Computed values

## Be2Ge2PSbAs2 (No. 5)
r2SCAN meta-GGA results
hole effective mass m_h* harmonically averaged over directions: 0.168 m_0
Voigt–Reuss–Hill shear modulus: 55.70 GPa
Young's modulus (Voigt–Reuss–Hill average): 133.5 GPa
energy relative to the composition-weighted average of Be2Ge2PAs3 and Be2Ge2PSb3 in their C2 forms: 12.53 meV per atom
Hill-averaged Poisson ratio: 0.199
polycrystalline longitudinal sound velocity: 5.599 km s⁻¹

## Cs2K2CdP2 (No. 166)
DFT (PBEsol) results
hole effective mass m_h* harmonically averaged over directions: 1.289 m_0
Voigt–Reuss–Hill shear modulus: 6.81 GPa
Young's modulus (Voigt–Reuss–Hill average): 17.88 GPa
elastic stiffness constant C11: 25.88 GPa
elastic stiffness constant C12: 9.29 GPa
elastic stiffness constant C13: 9.51 GPa

## CaZnAsCl (R-3m)
DFT-LDA results
hole effective mass m_h* harmonically averaged over directions: 0.301 m_0
Voigt–Reuss–Hill shear modulus: 25.76 GPa
Young's modulus (Voigt–Reuss–Hill average): 64.95 GPa
elastic stiffness constant C11: 104.7 GPa
elastic stiffness constant C12: 37.25 GPa

## Cs3RbNa2As2 (No. 156)
r2SCAN meta-GGA results
remark: doubtful
hole effective mass m_h* harmonically averaged over directions: 2.535 m_0

## RbCdInBr6 (P312)
DFT-LDA results
remark: doubtful: it relaxed to a cell whose proportions differ from the given one's by over 8%
hole effective mass m_h* harmonically averaged over directions: 3.517 m_0
Voigt–Reuss–Hill shear modulus: 5.78 GPa
Young's modulus (Voigt–Reuss–Hill average): 16.24 GPa
elastic stiffness constant C11: 47.84 GPa
elastic stiffness constant C12: 31.05 GPa
elastic stiffness constant C13: 19.27 GPa

## Cu2AgAuGa4O8 (No. 12)
r2SCAN meta-GGA results
hole effective mass m_h* harmonically averaged over directions: 0.888 m_0
energy relative to the composition-weighted average of AgAu3Ga4O8 and Cu3AgGa4O8 in their R-3m forms: 0.401 meV per atom

## Cd2Zn3S4Se (No. 119)
r2SCAN meta-GGA results
hole effective mass m_h* harmonically averaged over directions: 0.375 m_0

## Cd2MgZn3O6 (No. 8)
r2SCAN meta-GGA results
hole effective mass m_h* harmonically averaged over directions: 0.582 m_0